Calculated properties

With r2SCAN meta-GGA, we obtain for MgCd3S2Se2 [Amm2] (+1.2% biaxial strain in the (010) plane) an electron effective mass m* of 0.16 mₑ. With DFT (PBE), we obtain for Cd₆S₅Se [No. 156] an electron effective mass m* of 0.11 mₑ. Calculations on Ba₃TiO₅ [No. 140] with GLLB-SC yield an electron effective mass m* of 1.34 mₑ. With DFT (PBEsol), we obtain for CsInO₂ [No. 194] (at 4 GPa) an electron effective mass m* of 0.29 mₑ. With WC, we obtain for YNbO₄ [No. 13] an electron effective mass m* of 1.91 mₑ. Calculations on W₂Mo₂S₇Se [No. 6] with r2SCAN+rVV10 yield an electron effective mass m* of 0.61 mₑ. With DFT (PBE), we obtain for ScGa2AlO6 [R3] (-2.4% uniaxial strain along [0001]) an electron effective mass m* of 0.39 mₑ. Calculations on Ta₃VO₁₀ [No. 6] (at 20 GPa) with DFT (PBEsol) (remark: doubtful) yield an electron effective mass m* of 1.95 mₑ. Calculations on KLaHf₂O₆ [No. 123] with DFT (PBE) (remark: doubtful) yield an electron effective mass m* of 1.16 mₑ. With rev-vdW-DF2, we obtain for SiS2-type BeCl₂ an electron effective mass m* of 0.64 mₑ. Calculations on LaScBr₄Cl₂ [No. 6] (-1.5% uniaxial strain along [001]) with SCAN (remark: doubtful: the cell may not be fully relaxed) yield an electron effective mass m* of 2.22 mₑ. Calculations on portlandite CaH₂O₂ (+1.5% biaxial strain in the (0001) plane, other dimensions held) with rSCAN yield an electron effective mass m* of 0.49 mₑ. Calculations on K2CuAs [Cmcm] (-2.25% biaxial strain in the (001) plane) with DFT (PBE) (remark: doubtful) yield an electron effective mass m* of 0.28 mₑ. With AM05, we obtain for ordered CsCl₀.₅Br₀.₅ [No. 99] an electron effective mass m* of 0.34 mₑ. With DFT (PBE), we obtain for a sheet of Sn3GeSSe7 (+2% biaxial strain in its plane) (remark: doubtful) an electron effective mass m* of 0.37 mₑ. Calculations on SnTi₃Se₈ [No. 81] with GFN1-xTB (tight binding) (remark: doubtful: it relaxed to a cell whose proportions differ from the given one's by over 8%) yield an electron effective mass m* of 1.60 mₑ. Calculations on SrPbTi₂O₆ [No. 123] (-0.75% biaxial strain in the (001) plane) with DFT (PBE) (remark: doubtful) yield an electron effective mass m* of 0.64 mₑ. With r2SCAN meta-GGA, we obtain for BaSrZr2O6 [Fm-3m] an electron effective mass m* of 0.51 mₑ. With DFT (PBE), we obtain for YScGaN₃ [No. 156] an electron effective mass m* of 0.38 mₑ. Calculations on GeBi₄Te₇ [No. 164] with rev-vdW-DF2 yield an electron effective mass m* of 0.11 mₑ. Experimentally, it has an electron mass of 0.27 m_e (conductivity mass, strongly degenerate n-type, reflectivity). With DFT (PBE), we obtain for BaSrTi₂O₆ [No. 123] (-1.5% uniaxial strain along [001]) an electron effective mass m* of 0.59 mₑ. With r2SCAN meta-GGA, we obtain for Sc2GaAlO6 [Cm] an electron effective mass m* of 0.67 mₑ. Calculations on moschelite (HgI) [I4/mmm] (at 3 GPa) with DFT-LDA yield an electron effective mass m* of 0.15 mₑ. With r2SCAN meta-GGA, we obtain for cubic CaZrO3 [Pm-3m] (at 4.5 GPa) an electron effective mass m* of 0.52 mₑ.